Calculated properties

Rh₃NiSi₈ (space group No. 221) was studied in r2SCAN meta-GGA, where its enthalpy of formation equals -0.48 eV per atom.
PtBaSi₃ (space group No. 107) was studied in optPBE-vdW, where its enthalpy of formation equals -0.59 eV per atom.
ScInO₃ (space group No. 74) was studied in DFT (PBEsol), where its enthalpy of formation equals -2.50 eV per atom.
Within optB88-vdW, TaCu₃Se₂STe (space group No. 8) is found to have an enthalpy of formation of -0.49 eV per atom.
Si2STe3 (space group Cm) was studied in HSE06+D3(BJ), where its enthalpy of formation equals -0.19 eV per atom.
Within vdW-DF3-opt1, AgK₄RbSb₂ (space group No. 166) is found to have an enthalpy of formation of -0.46 eV per atom.
Within DFT (PBEsol), Bi₂ZnSr₂ (space group No. 36) is found to have an enthalpy of formation of -0.70 eV per atom.
AlPt₂Lu₂ (space group No. 71) was studied in r2SCAN meta-GGA, where its enthalpy of formation equals -1.25 eV per atom.
Rh₂IrHf (space group No. 123) was studied in PET-OMAD-S (machine-learned potential), where its enthalpy of formation equals -0.76 eV per atom.
Within SevenNet-0 (machine-learned potential), Al₃CuCo₂Ca₃Sr₃ (space group No. 8) is found to have an enthalpy of formation of -0.13 eV per atom.
Within SG4, ZnGaHf (space group No. 74) is found to have an enthalpy of formation of -0.42 eV per atom.
TiZrF₆ (space group No. 225) was studied in SOGGA (remark: not the ground state; doubtful: it includes the strain energy of another functional's geometry), where its enthalpy of formation equals -3.34 eV per atom.
Within DFT-LDA, TiTa₂N₃ (space group No. 190) (remark: doubtful: it includes the strain energy of another functional's geometry) is found to have an enthalpy of formation of -1.68 eV per atom.
Cd₇CaO₈ (space group No. 156) was studied in DFT (PBEsol), where its enthalpy of formation equals -1.25 eV per atom.
Within vdW-DF2, ZnB₂SiO₆ (space group No. 148) (remark: doubtful: it includes the strain energy of another functional's geometry) is found to have an enthalpy of formation of -2.41 eV per atom.
Sc₂Ca₂O₅ (space group No. 12) was studied in DFT (PBEsol), where its enthalpy of formation equals -3.32 eV per atom.